Computed values

| crystal | functional | remark | energy of the surface-bond-breaking configuration relative to the lowest-energy intact configuration [eV] |
|---|---|---|---|
| a 3-atom Ir cluster on α-cristobalite SiO2(101) with 4.9 F per nm² | r²SCAN+rVV10 | this method missed its lab check; reactions weren't searched for, so a lower one may exist | -0.88 |
| Pt_3/NH-TiN(111) (full NH layer on the next N sites) | r²SCAN+rVV10 | an idealized termination; this method missed its lab check; reactions weren't searched for, so a lower one may exist | -1.65 |
| a 3-atom Rh cluster on monolayer 1T-PtSe2 | r²SCAN+rVV10 | this method missed its lab check; reactions weren't searched for, so a lower one may exist | -2.66 |
| Pd_6 on Ru(0001)-(2×2)-O (0.25 ML, hcp sites) | r²SCAN+rVV10 | the slab's magnetism may be an artefact; this method missed its lab check; reactions weren't searched for, so a lower one may exist | -0.86 |